Formula & Case & Functional & Remark & Result \\
\hline
the reaction N2O* → N2* + O* on Mo(110) precovered with 10.7 O per nm² & 1.12 nm² cell & harmonic transition-state theory on rev-vdW-DF2 & this method missed its lab check on clean surfaces' barriers; the layer rearranges into a higher form than its reference, and a lower one may exist; an adsorbed state may be short-lived; it may split as it lands; the layer has a lower arrangement that the search missed & log10 of the forward rate coefficient in s⁻¹ at 200 °C 12.1; log10 of the forward rate coefficient in s⁻¹ at 300 °C 12.3; log10 of the forward rate coefficient in s⁻¹ at 400 °C 12.4 \\
CH$_{3}$CHCH* → CH$_{3}$CCH* + H* on Rh(100) & - & harmonic transition-state theory on rev-vdW-DF2 & this method missed its lab check on barriers & log10 of the forward rate coefficient in s⁻¹ at 200 °C 12.9; log10 of the forward rate coefficient in s⁻¹ at 300 °C 12.9; log10 of the forward rate coefficient in s⁻¹ at 400 °C 13.0; log10 of the reverse rate constant in s⁻¹ at 300 °C, per site at unit coverages 5.5 \\
the reaction RuCl4* → RuCl3* + Cl* on Ru(0001) precovered with 23.6 B per nm² & 1.02 nm² cell & harmonic transition-state theory on r2SCAN+rVV10//rev-vdW-DF2 & the same calculation in rev-vdW-DF2 missed its lab check on clean surfaces' barriers; the surface itself rearranges; a bond is so stretched that an adsorbate may be little more than its pieces; an adsorbed state may be short-lived; the layer has a lower arrangement that the search missed; the barrier may be far too high, as the path may not begin at the reactant's lowest pose; the layer rearranges into a higher form than its reference, and a lower one may exist; the search may have missed a lower arrangement of the layer; may be too fast, as any rise to the separated fragments isn't counted; may be bound too weakly, as this method favours another spin & log10 of the forward rate coefficient in s⁻¹ at 200 °C 6.9; log10 of the forward rate coefficient in s⁻¹ at 300 °C 7.9; log10 of the forward rate coefficient in s⁻¹ at 400 °C 8.6 \\
CH$_{3}$CH(CH$_{3}$)OH* → CH$_{3}$CH(CH$_{3}$)O* + H* on Cp-precovered Ir(111) (1.9 Cp/nm²) & 1.61 nm² cell & harmonic transition-state theory on optB88-vdW//rev-vdW-DF2 & the same calculation in rev-vdW-DF2 missed its lab check on clean surfaces' barriers; the layer has a lower arrangement that the search missed; may be too fast, as any rise to the separated fragments isn't counted & log10 of the forward rate coefficient in s⁻¹ at 200 °C 7.7; log10 of the forward rate coefficient in s⁻¹ at 300 °C 8.5; log10 of the forward rate coefficient in s⁻¹ at 400 °C 9.1 \\
decomposition of adsorbed CHCHC to adsorbed C$_{2}$H$_{2}$ and adsorbed atomic carbon on Al-terminated NiAl(100) & - & harmonic transition-state theory on optB88-vdW//rev-vdW-DF2 & the same calculation in rev-vdW-DF2 missed its lab check on barriers & log10 of the forward rate coefficient in s⁻¹ at 200 °C 3.0; log10 of the forward rate coefficient in s⁻¹ at 300 °C 4.7; log10 of the forward rate coefficient in s⁻¹ at 400 °C 5.9; log10 of the reverse rate constant in s⁻¹ at 300 °C, per site at unit coverages -3.5 \\